With MS2, we obtain for CaAg₂AlS₄ (I4̄2m, no. 121) (remark: doubtful: it includes the strain energy of another functional's geometry) a formation energy of -0.93 eV/atom. With r²SCAN, we obtain for Li₂BeGeSe₄ (I4̄, no. 82) a formation energy of -0.93 eV/atom. With PET-OMat-S (machine-learned potential), we obtain for BaPt₃Ge₂ (P6/mmm, no. 191) (remark: doubtful: it relaxed to a cell whose proportions differ from the given one's by over 8%) a formation energy of -0.65 eV/atom. Calculations on Mg₂AlNO₂ (Cmc2₁, no. 36) with r2SCAN+D3(BJ) yield a formation energy of -2.44 eV/atom. With LDA, we obtain for MgCdSSe (Pmm2, no. 25) a formation energy of -0.99 eV/atom. With r²SCAN, we obtain for FrAgCu₂Te₂ (C2/m, no. 12) a formation energy of -0.34 eV/atom. With rVV10, we obtain for Y₅N₄ (R3̄m, no. 166) a formation energy of -1.63 eV/atom. With OFR2, we obtain for In₂Ga₂N₃As (Cm, no. 8) (remark: doubtful: it includes the strain energy of another functional's geometry) a formation energy of -0.16 eV/atom. Calculations on Li₃TaS₃Te (R3m, no. 160) with r2SCAN-L yield a formation energy of -1.19 eV/atom. With r2SCAN+SOC, we obtain for Ir2PtCuAl4 (C222) a formation energy of -0.82 eV/atom. With PBEsol, we obtain for Al₄BAs₃P₂ (R3m, no. 160) a formation energy of -0.29 eV/atom. Calculations on Ge₄SnTe₅ (R3̄m, no. 166) with rev-vdW-DF2 yield a formation energy of -0.17 eV/atom. With r2SCAN+SOC, we obtain for Hf₂SnS₅Te (P1, no. 1) (remark: doubtful: it includes the strain energy of another functional's geometry) a formation energy of -1.21 eV/atom. Calculations on PbSi₅C₆ (C222, no. 21) with PBEsol yield a formation energy of 0.10 eV/atom. With PET-OMat-S (machine-learned potential), we obtain for YZn3Ru2 (Cmmm) a formation energy of -0.19 eV/atom. With optPBE-vdW, we obtain for Zr₃MoRu₂Si₃ (Amm2, no. 38) a formation energy of -0.82 eV/atom.